First-principles data

tetragonal Pt5TlAs [P4/mmm], geometry optimized at the r²SCAN level / LAK / product ρλ of resistivity and mean free path (constant mean free path, along a) 43.8 ×10⁻¹⁶ Ω m² / product ρλ of resistivity and mean free path (constant mean free path, along c) 30.4 ×10⁻¹⁶ Ω m² / product ρλ of resistivity and mean free path (constant mean free path, from the conductivity's mean over directions) 38.2 ×10⁻¹⁶ Ω m²
fluorinated bixbyite In2O3(111) with 3.4 F/nm², top In atom (originally bonded to 3 O and 3 F) carrying 2 acac (the surface has 2 F fewer), simulation cell with a 1.78 nm² cross-section parallel to the surface / r2SCAN+rVV10 (remark: a state may be metastable) / Bader charge of the In atom 1.98 e / total Bader charge of the ligands -1.38 e / outward displacement of the In atom 0.07 Å / length of the In atom's shortest bond to the surface 2.08 Å / number of the In atom's remaining bonds to the surface 4
fluorinated β-Ga2O3(010) with 11.6 F/nm², reaction Ga* + 3 F* + 2 SiH4(g) → Ga vacancy + GaH2F(g) + 2 SiH3F(g) at a top Ga atom (originally bonded to 3 F and 2 O), simulation cell with a 1.37 nm² cross-section parallel to the surface / r2SCAN+rVV10 (remark: this method missed its lab check on which materials etch; the surface is metastable, as it has a lower form) / overall reaction energy per atom removed 3.71 eV
cubic W [Im-3m], mixed 1/2⟨111⟩ dislocation (character angle 71°) with an He interstitial, Burgers vector b = 1/2⟨111⟩, ξ = ⟨111⟩, glide on (110), linear defect density of 1 per 8.2 Å / GGA-PBEsol / distance from He to its nearest atom (at the core) 1.74 Å / Löwdin charge of He (at the core) 0.19 e / distance of its best site from the core's centre 1.6 Å / excess Voronoi volume of its best site in the clean core 7.0 %
cubic-phase TaN (100) surface, bare before adsorption, with 10.4 × 10¹⁴ O atoms/cm² adsorbed, simulation cell with a 0.77 nm² cross-section parallel to the surface / RPBE//r2SCAN+rVV10 (remark: a rebuilt layer, which a real surface needn't reach; r2SCAN+rVV10's magnetism here may be an artefact; the slab may be too thin; the starting surface has a lower form) / work function 4.86 eV / change in work function from the unmodified surface 1.92 eV
loss of one F atom from adsorbed RuOF to the Ru(0001) surface, leaving RuO* and F*, at a boron precoverage of 23.6 atoms per nm², 1.02 nm² of surface per periodic cell / r2SCAN+rVV10//rev-vdW-DF2 (remark: the same calculation in rev-vdW-DF2 missed its lab check on clean surfaces' barriers; the surface itself rearranges; the layer rearranges into a lower form than its reference; the layer has a lower arrangement that the search missed; the search may have missed a lower arrangement of the layer; only an estimate, as no saddle converged) / reverse activation barrier from the separately adsorbed products 0.97 eV
isolated neutral Al–Tc diatomic system, spin-polarized (unrestricted), lowest state found / scalar-relativistic MP2 (remark: unlike r2SCAN's) / net number of unpaired spins (0.25 Å apart) 0.00 / net number of unpaired spins (0.3 Å apart) 0.00 / net number of unpaired spins (0.35 Å apart) 0.00 / net number of unpaired spins (1.2 Å apart) 0.00 / net number of unpaired spins (1.6 Å apart) 2 / net number of unpaired spins (1.8 Å apart) 2
hydroxylated m-ZrO2(-111) slab with 4.5 bridge-bonded OH per nm² of surface, N atom (bonded to 2 C and Si, and to Zr of the surface; one of 2 alike) of intact adsorbed SiMe2(NMe2)2, surface concentration Γ = 0.75 nm⁻² / PBEsol ΔSCF on r2SCAN+rVV10 geometries (remark: its lab check passed, but had no case like this; a bond of the surface opens) / core-level N 1s binding energy (from the vacuum level of the adsorbate-free surface, calibrated to one measured line) 404.00 eV
(001)-oriented polar orthorhombic Hf0.5Zr0.5O2 (space group Pca2_1) between short-circuited boron-terminated TiB2(0001) electrodes, monodomain ordered-alloy ferroelectric 8 cation layers thick, AlB2-type TiB2 constrained to its in-plane lattice, abrupt interfaces, polarization with respect to Fm-3m fluorite / r2SCAN+rVV10 (remark: the same calculation in HSE06 missed its lab check) / electron barrier (interface that the polarization points away from) 2.10 eV / electron barrier (interface that the polarization points toward) 2.73 eV / hole barrier (interface that the polarization points away from) 2.57 eV / hole barrier (interface that the polarization points toward) 1.93 eV
N on O's site in amorphous In-Ga-Zn oxide (In:Ga:Zn = 4:2:3), at an O site originally bonded to Zn at 1.94 Å, In at 2.12 Å, In at 2.24 Å, In at 2.28 Å, Fermi level at the conduction band minimum, against ½N2 and ½O2 / HSE (remark: a learned potential made the glass; not checked against measurements, and a related check on crystals missed; a single hole may be bound too weakly; one site in one model) / formation energy (charge 0) 4.82 eV
β-Si3N4 (0001) surface with NH2 and NH densities of 6.0 and 6.0 nm⁻², respectively, reaction N-H* + AlMe2Cl → N-AlMeCl* + CH4 (first ligand exchange), cell cross-section 1.50 nm² parallel to the surface / ωB97M-V//r2SCAN+rVV10 with a CCSD(T) cluster correction (remark: not checked against measurements) / adsorption energy before reaction (negative if bound) -1.79 eV / reaction energy (from the separated reactants to the separated products) -1.41 eV / reaction energy (from the separated reactants to the adsorbed products, before desorption) -1.59 eV / desorption energy of the gaseous product 0.17 eV
amorphous Al2O3 with 7.2 OH per 100 Å² of surface, reaction [C5H7O2]* + MoOF4 → F* + [C5H7O2]MoOF3* at a full inhibitor layer of acetylacetone (enol) (bound by Hacac + OH* → C5H7O2* + H2O; 3.6 per nm²), less one molecule per cell,, lateral cell area 1.11 nm², under 10 Pa of gas / transition-state theory on rev-vdW-DF2//r2SCAN+rVV10 (remark: not checked against measurements; one patch of a glass that a learned potential made; the product can fall back, so it assumes a further step that takes 1 s; the slab has a lower form; with estimated vibrations) / log10 of the net rate per site in s⁻¹, ignoring competing reactions (250 °C) -16.5 / log10 of the net rate per site in s⁻¹, ignoring competing reactions (400 °C) -16.0 / log10 of the net rate per site in s⁻¹, ignoring competing reactions (550 °C) -15.6
amorphous SiO2 with 4.1 OH per 100 Å² of surface, reaction [C2H3O2]* + Ta(NMe2)5 → NMe2* + [C2H3O2]Ta(NMe2)4 (Ta(NMe2)5 = pentakis(dimethylamido)tantalum) at a full inhibitor layer of acetic acid (bound by AcOH + OH* → C2H3O2* + H2O; 3.4 per nm²), cell footprint 1.45 nm² / HSE06-D3(BJ)//r2SCAN+rVV10 (remark: not checked against measurements; from a constrained structure, not a true saddle; one patch of a glass that a learned potential made; the slab has a lower form) / transition-state energy (relative to the separated reactants) 1.59 eV / activation barrier (from the adsorbed state) 2.29 eV
TS2 structure on the Ge–Si cleavage pathway of GeH(SiH3)(OH)-SiH3 (a molecular model of SiGe) reacting with HF in water, 3 further explicit waters, etchant at 1 mol/L, associative path; at this point: Ge-Si breaks and 2 H transfers / B3LYP-D4/C-PCM / Ge-Si distance (bond to the leaving group) 3.773 Å / magnitude of the imaginary frequency 750 cm-1
monoclinic HfO2(-111) hydroxylated to 2.3 bridged and 2.3 terminal OH groups/nm², surface Hf atom (bonded to 6 O, and to N of the adsorbate; 1.8 Å below the adsorbate-free surface's top heavy atom) beside intact adsorbed HNMe2, surface concentration Γ = 0.76 nm⁻² / HSE06 ΔSCF on r2SCAN+rVV10 geometries (remark: its lab check passed, but had no case like this; less sure for a transition metal in a compound) / core-level Hf 4f7/2 binding-energy shift (relative to the substrate's own line) 0.15 eV
tetragonal TiTaN2 [I4_1/amd], Cu interstitial migration, ordered alloy / r²SCAN / Bader charge of Cu (at the transition state) 0.38 e / magnetic moment of Cu (at the transition state) 0.0 μB / relaxation volume (at the transition state) 19.1 Å³ / shortest Cu-N distance (at the transition state) 1.80 Å / shortest Cu-Ti distance (at the transition state) 2.11 Å / shortest Cu-Ta distance (at the transition state) 2.24 Å